DFT results

At the r²SCAN+rVV10 shifted to the HSE06 gap level, C13H12FNO4 in P-1, No. 2 shows a n (λ = 589 nm, E at 23° to b) of 1.49, a principal refractive index at 589 nm (axis inclined 17° to c) of 1.84 and a real part of the refractive index at 589 nm with the electric field 44° off the a axis of 2.13.